Computed values

Crystal & System & Functional & Remark & Segregation energy at the most stable site, relative to an interstitial site in bulk Cu (negative = favorable segregation) [eV] \\
\hline
N at the Σ13 (431)[-111] STGB in fcc Cu & 1 solute atom per 0.98 nm² & r²SCAN & this method missed its lab check & -0.76 \\
H at the coincidence interface of Cu(111) with Al-terminated wurtzite AlN(0001) & one solute atom per 0.72 nm², matched at 13:9 surface cells, rotated by 13.9°, AlN strained by -2.2% and -2.2% & r²SCAN & not checked against measurements; an idealized interface, with no sites tried inside the AlN & -0.34 \\
C at the coincidence interface of Cu(111) with Ti(0001) & one solute atom per 0.66 nm², matched at 4:3 surface cells, rotated by 30°, Ti strained by -0.6% and -0.6% & RPBE & not checked against measurements; an idealized interface, with no sites tried inside the Ti; a lower, rearranged form isn't counted & -2.13 \\
H segregated to the coincidence interface between Cu(111) and Ru(0001) & Γ = 1/0.72 atoms/nm², 13:12 interface supercell, twisted by 16.1°, Ru lattice strained -2.7% and -2.7% & GGA-PBEsol & not checked against measurements; an idealized interface, with no sites tried inside the Ru & -0.35 \\